First-principles data

| formula | system | theory | remark | initial-state O 1s binding-energy shift (relative to its element's mean in the defect-free film) [eV] | initial-state O 1s binding-energy shift (relative to the same atom without the defect) [eV] |
|---|---|---|---|---|---|
| amorphous-phase InGaZnO4 | O atom (bonded to 2 In, 1 Ga and 1 Zn; 3.31 Å from the defect) at an O vacancy holding two H (charge 0; as two H on metals; the missing O was bonded to 1 In, 1 Ga and 1 Zn; nearest metals Ga at 1.8 Å, Zn at 2.2 Å, In at 2.3 Å, Zn at 2.8 Å and Ga at 3.6 Å) | r2SCAN | not checked against measurements; a learned potential made the glass; includes a lasting rearrangement of the glass; with the core hole its sign may differ | 0.17 | -0.08 |
| non-crystalline In–Ga–Zn oxide with [In]:[Ga]:[Zn] = 1:3:6 | O atom (bonded to 1 In, 1 Ga and 1 Zn; 3.98 Å from the defect) at an O vacancy holding one H (charge -1; as H on metal; the missing O was bonded to 1 Ga and 2 Zn; nearest metals Ga at 1.5 Å, Zn at 1.7 Å, Zn at 1.8 Å, Zn at 2.7 Å and Ga at 3.3 Å) | r2SCAN | not checked against measurements; a learned potential made the glass; metals trap two of the electrons, and in HSE06 such forms are almost never as stable as charge +1; without the cell's charged background, about 0.2 eV higher per unit of positive charge; with the core hole its sign may differ | -0.41 | -0.07 |
| non-crystalline In–Ga–Zn oxide with [In]:[Ga]:[Zn] = 5:1:3 | O atom (bonded to 3 In and 1 Zn; to 2 In and 1 Zn without the defect; 3.92 Å from the defect) at interstitial H (charge -1; as a hydroxyl; nearest metals Zn at 2.4 Å, In at 2.6 Å, In at 2.7 Å, In at 2.7 Å and In at 2.8 Å) | r2SCAN | not checked against measurements; a learned potential made the glass; it may ionize in a larger cell; metals trap two of the electrons, and in HSE06 such forms are almost never as stable as charge +1; without the cell's charged background, about 0.2 eV higher per unit of positive charge; with the core hole its sign may differ | -0.24 | 0.05 |
| non-crystalline In–Ga–Zn oxide with [In]:[Ga]:[Zn] = 3:1:2 | O atom (bonded to 1 In, 1 Ga and 2 Zn; 3.79 Å from the defect) at an O vacancy holding one H (charge -1; as H on metal; the missing O was bonded to 2 In, 1 Ga and 1 Zn; nearest metals Zn at 1.9 Å, Ga at 2.0 Å, In at 2.1 Å, In at 2.4 Å and Ga at 3.4 Å) | r2SCAN | not checked against measurements; a learned potential made the glass; it may ionize in a larger cell; metals trap two of the electrons, and in HSE06 such forms are almost never as stable as charge +1; without the cell's charged background, about 0.2 eV higher per unit of positive charge; with the core hole its sign may differ | 0.60 | 0.22 |
| amorphous Ga-Zn oxide (Ga:Zn = 1:2) | O atom (bonded to 1 Ga and 3 Zn; to 1 Ga and 2 Zn without the defect; 3.07 Å from the defect) at an O vacancy (charge +2; the missing O was bonded to 2 Ga and 2 Zn; nearest metals Ga at 2.1 Å, Zn at 2.4 Å, Zn at 2.8 Å, Ga at 3.0 Å and Zn at 3.4 Å) | r2SCAN | not checked against measurements; a learned potential made the glass; includes a lasting rearrangement of the glass; without the cell's charged background, about 0.2 eV higher per unit of positive charge; with the core hole its sign may differ | 0.53 | 0.70 |
| non-crystalline In–Ga–Zn oxide with [In]:[Ga]:[Zn] = 1:1:2 | O atom (bonded to 2 In and 1 Ga; 2.67 Å from the defect) at an O vacancy holding two H (charge 0; as two H on metals; the missing O was bonded to 3 In and 1 Zn; nearest metals In at 2.1 Å, Zn at 2.3 Å, In at 2.5 Å, In at 2.6 Å and Zn at 3.4 Å) | r2SCAN | not checked against measurements; a learned potential made the glass; includes a lasting rearrangement of the glass; with the core hole its sign may differ | 0.35 | 0.06 |
| amorphous-phase Ga2O3 | O atom (neighbours Ga at 1.86 Å (which has 5 O), Ga at 1.87 Å (4 O), Ga at 1.90 Å (4 O); 2.38 Å from the defect) at an O vacancy holding one H (charge +1; as H on metal; the missing O was bonded to 4 Ga; nearest metals Ga at 1.8 Å, Ga at 2.1 Å, Ga at 2.2 Å, Ga at 2.3 Å and Ga at 3.4 Å) | r2SCAN | not checked against measurements; a learned potential made the glass; without the cell's charged background, about 0.2 eV higher per unit of positive charge; with the core hole its sign may differ | 0.57 | 0.77 |
| In-Zn-O in the amorphous phase (In:Zn at. ratio 1:1) | O atom (bonded to 2 In and 2 Zn; 3.34 Å from the defect) at interstitial H (charge -1; as a hydroxyl; nearest metals In at 2.6 Å, Zn at 2.6 Å, In at 2.6 Å, Zn at 2.7 Å and In at 2.9 Å) | r2SCAN | not checked against measurements; a learned potential made the glass; it may ionize in a larger cell; metals trap two of the electrons, and in HSE06 such forms are almost never as stable as charge +1; without the cell's charged background, about 0.2 eV higher per unit of positive charge; with the core hole its sign may differ | -0.13 | -0.03 |
| amorphous-phase In2O3 | O atom (bonded to 4 In; 2.40 Å from the defect) at interstitial H (charge -1; as H on metal; nearest metals In at 1.9 Å, In at 1.9 Å, In at 2.7 Å, In at 2.7 Å and In at 3.4 Å) | r2SCAN | not checked against measurements; a learned potential made the glass; usually not the lowest form at this charge; includes a lasting rearrangement of the glass; without the cell's charged background, about 0.2 eV higher per unit of positive charge; with the core hole its sign may differ | 0.40 | -0.14 |